Relaxed structures from a DFT study of the reaction NH3(g) + CH3* → NH2* + CH4(g) (exchange with a surface group; the molecule's H atom bonds to the surface group's C atom, and the rest of the molecule stays on the surface) at a surface In atom on otherwise clean InN(11-20)

They can include metastable forms and reference structures, such as a clean host or a free molecule. Learned potentials proposed many of the starting structures, and made any amorphous part.

A slab (CH23In40N41), relaxed in r2SCAN+rVV10 with the first 32 atoms held:
105
Lattice="12.2549 0 0 0 11.4112 0 0 0 25" pbc="T T F"
H 4.277 2.294 6
H 10.405 2.294 6
H 1.85 5.147 6
H 7.978 5.147 6
H 4.277 8 6
H 10.405 8 6
H 1.85 10.852 6
H 7.978 10.852 6
H 1.5 2.487 6.607
H 7.627 2.487 6.607
H 4.628 5.34 6.607
H 10.755 5.34 6.607
H 1.5 8.193 6.607
H 7.627 8.193 6.607
H 4.628 11.046 6.607
H 10.755 11.046 6.607
In 1.021 0 7.436
In 7.149 0 7.436
N 1.021 2.165 7.436
N 7.149 2.165 7.436
In 5.106 2.853 7.436
In 11.234 2.853 7.436
N 5.106 5.018 7.436
N 11.234 5.018 7.436
In 1.021 5.706 7.436
In 7.149 5.706 7.436
N 1.021 7.87 7.436
N 7.149 7.87 7.436
In 5.106 8.558 7.436
In 11.234 8.558 7.436
N 5.106 10.723 7.436
N 11.234 10.723 7.436
In 4.054 0.038 9.19
In 10.184 0.035 9.194
N 4.108 2.201 9.226
N 10.237 2.2 9.228
In 2.068 2.894 9.193
In 8.198 2.899 9.194
N 2.015 5.056 9.234
N 8.128 5.061 9.246
In 4.058 5.744 9.193
In 10.175 5.746 9.194
N 4.109 7.905 9.229
N 10.247 7.907 9.232
In 2.066 8.596 9.198
In 8.204 8.59 9.194
N 2.017 10.759 9.228
N 8.144 10.754 9.224
In 1.004 0.045 10.974
In 7.14 0.038 10.972
N 1.046 2.215 10.965
N 7.176 2.208 10.968
In 5.131 2.887 10.962
In 11.25 2.892 10.974
N 5.08 5.054 10.975
N 11.203 5.059 10.968
In 0.992 5.76 10.974
In 7.129 5.755 11.025
N 1.052 7.923 10.973
N 7.158 7.918 10.954
In 5.119 8.614 10.97
In 11.253 8.603 10.997
N 5.084 10.78 10.963
N 11.215 10.774 10.96
N 4.079 2.2 12.747
In 4.051 5.781 12.723
N 10.229 7.903 12.749
N 8.183 10.728 12.736
In 4.064 0.023 12.785
In 10.208 0.025 12.787
N 10.223 2.196 12.761
In 2.047 2.898 12.783
In 8.204 2.909 12.774
N 2.03 5.061 12.765
N 8.116 5.062 12.804
In 10.159 5.746 12.762
N 4.085 7.922 12.763
In 2.035 8.612 12.813
In 8.191 8.554 12.768
N 2.034 10.772 12.761
In 6.995 0.132 14.297
In 0.814 0.172 14.323
In 5.302 2.933 14.298
In 11.407 3.034 14.335
In 0.803 5.912 14.303
In 5.355 8.704 14.3
N 1.058 2.22 14.549
N 7.199 2.177 14.528
N 5.122 5.04 14.463
N 1.025 7.939 14.548
In 11.307 8.699 14.472
N 5.087 10.747 14.53
N 11.157 5.079 14.56
N 7.229 7.876 14.551
N 11.179 10.78 14.562
In 7.246 5.753 14.699
H 4.614 5.305 15.309
H 8.992 7.819 15.706
H 10.188 6.655 15.839
N 9.978 7.652 15.973
H 9.063 4.719 16.455
C 7.996 4.922 16.559
H 7.489 3.978 16.76
H 10.092 7.88 16.955
H 7.838 5.616 17.386

A slab (CH23In40N41), relaxed in r2SCAN+rVV10 with the first 32 atoms held:
105
Lattice="12.2549 0 0 0 11.4112 0 0 0 25" pbc="T T F"
H 4.277 2.294 6
H 10.405 2.294 6
H 1.85 5.147 6
H 7.978 5.147 6
H 4.277 8 6
H 10.405 8 6
H 1.85 10.852 6
H 7.978 10.852 6
H 1.5 2.487 6.607
H 7.627 2.487 6.607
H 4.628 5.34 6.607
H 10.755 5.34 6.607
H 1.5 8.193 6.607
H 7.627 8.193 6.607
H 4.628 11.046 6.607
H 10.755 11.046 6.607
In 1.021 0 7.436
In 7.149 0 7.436
N 1.021 2.165 7.436
N 7.149 2.165 7.436
In 5.106 2.853 7.436
In 11.234 2.853 7.436
N 5.106 5.018 7.436
N 11.234 5.018 7.436
In 1.021 5.706 7.436
In 7.149 5.706 7.436
N 1.021 7.87 7.436
N 7.149 7.87 7.436
In 5.106 8.558 7.436
In 11.234 8.558 7.436
N 5.106 10.723 7.436
N 11.234 10.723 7.436
In 4.058 0.035 9.193
In 10.181 0.038 9.193
N 4.11 2.199 9.227
N 10.238 2.201 9.229
In 2.072 2.894 9.192
In 8.197 2.899 9.197
N 2.021 5.056 9.23
N 8.127 5.06 9.247
In 4.066 5.749 9.197
In 10.171 5.74 9.193
N 4.115 7.91 9.234
N 10.237 7.903 9.226
In 2.073 8.594 9.193
In 8.195 8.592 9.195
N 2.015 10.758 9.229
N 8.145 10.757 9.224
In 0.996 0.05 10.967
In 7.144 0.04 10.976
N 1.043 2.218 10.964
N 7.186 2.21 10.974
In 5.14 2.888 10.961
In 11.246 2.897 10.978
N 5.096 5.052 10.97
N 11.198 5.064 10.971
In 0.99 5.751 10.964
In 7.143 5.757 11.037
N 1.02 7.917 10.958
N 7.177 7.918 10.958
In 5.138 8.612 10.986
In 11.225 8.604 10.981
N 5.09 10.78 10.959
N 11.207 10.773 10.968
N 4.089 2.206 12.744
N 2.057 5.065 12.746
In 4.086 5.785 12.724
N 4.076 7.921 12.732
In 2.06 8.606 12.739
N 8.178 10.727 12.742
N 2.035 10.765 12.749
In 4.077 0.026 12.781
In 10.188 0.029 12.789
N 10.224 2.192 12.768
In 2.065 2.904 12.77
In 8.197 2.911 12.795
N 8.114 5.066 12.826
In 10.152 5.736 12.781
N 10.213 7.901 12.777
In 8.139 8.557 12.821
In 6.955 0.097 14.299
In 0.846 0.195 14.311
In 5.317 2.93 14.307
In 11.415 3.031 14.328
In 0.825 5.879 14.281
In 11.426 8.727 14.324
In 5.189 8.668 14.439
N 7.201 2.145 14.531
N 1.075 2.234 14.548
N 5.134 5.037 14.477
N 11.195 5.073 14.535
N 7.104 7.893 14.515
N 5.039 10.768 14.549
N 11.215 10.766 14.546
N 1.101 7.92 14.562
In 7.269 5.811 14.742
H 4.607 5.288 15.316
H 2.673 8.168 15.66
N 3.616 8.306 16.092
C 8.105 4.942 16.539
H 9.186 5.081 16.498
H 7.878 3.876 16.568
H 3.605 9.202 16.573
H 3.761 7.586 16.791
H 7.71 5.437 17.427

A slab (H19In40N41), relaxed in r2SCAN+rVV10 with the first 32 atoms held:
100
Lattice="12.2549 0 0 0 11.4112 0 0 0 25" pbc="T T F"
H 4.277 2.294 6
H 10.405 2.294 6
H 1.85 5.147 6
H 7.978 5.147 6
H 4.277 8 6
H 10.405 8 6
H 1.85 10.852 6
H 7.978 10.852 6
H 1.5 2.487 6.607
H 7.627 2.487 6.607
H 4.628 5.34 6.607
H 10.755 5.34 6.607
H 1.5 8.193 6.607
H 7.627 8.193 6.607
H 4.628 11.046 6.607
H 10.755 11.046 6.607
In 1.021 0 7.436
In 7.149 0 7.436
N 1.021 2.165 7.436
N 7.149 2.165 7.436
In 5.106 2.853 7.436
In 11.234 2.853 7.436
N 5.106 5.018 7.436
N 11.234 5.018 7.436
In 1.021 5.706 7.436
In 7.149 5.706 7.436
N 1.021 7.87 7.436
N 7.149 7.87 7.436
In 5.106 8.558 7.436
In 11.234 8.558 7.436
N 5.106 10.723 7.436
N 11.234 10.723 7.436
In 4.047 0.037 9.193
In 10.178 0.029 9.194
N 4.118 2.202 9.236
N 10.238 2.192 9.224
In 2.074 2.888 9.198
In 8.204 2.901 9.195
N 2.033 5.049 9.23
N 8.143 5.063 9.244
In 10.191 5.749 9.19
In 4.067 5.751 9.201
N 4.096 7.91 9.225
N 10.23 7.908 9.216
In 2.054 8.593 9.202
In 8.192 8.594 9.189
N 2.01 10.757 9.231
N 8.131 10.76 9.231
N 11.255 5.024 10.924
N 7.102 7.921 10.923
In 0.998 0.039 10.984
In 7.104 0.077 10.955
N 1.076 2.209 10.984
N 7.174 2.243 10.976
In 5.127 2.913 10.973
In 11.268 2.86 10.969
N 5.099 5.078 10.993
In 1.042 5.723 10.998
In 7.15 5.76 11.013
N 1.027 7.887 10.956
In 5.067 8.626 10.981
In 11.241 8.593 10.98
N 5.051 10.798 10.99
N 11.212 10.762 10.954
N 10.132 7.865 12.643
N 10.228 2.135 12.735
In 10.235 5.714 12.708
In 8.137 8.641 12.69
N 8.139 10.788 12.709
In 4.018 0.088 12.802
N 4.124 2.269 12.803
In 2.054 2.856 12.841
In 8.23 2.887 12.792
N 2.111 5.027 12.809
N 8.182 5.055 12.792
In 4.129 5.78 12.787
N 3.984 7.916 12.757
In 1.923 8.585 12.821
N 2.013 10.741 12.766
In 10.192 11.376 12.791
In 6.974 0.118 14.324
In 11.441 2.916 14.308
In 5.408 3.007 14.322
In 0.847 5.875 14.325
In 5.157 8.824 14.275
N 11.251 4.949 14.441
In 0.723 11.392 14.356
N 1.046 2.032 14.543
N 5.414 5.146 14.515
In 7.511 6.134 14.518
N 0.837 7.917 14.527
N 7.071 8.149 14.477
In 11.004 8.454 14.548
N 7.266 2.167 14.572
N 11.08 10.581 14.558
N 5.012 10.865 14.574
H 4.908 5.433 15.358
N 9.521 6.964 15.56
H 10.135 6.182 15.807
H 9.166 7.376 16.423
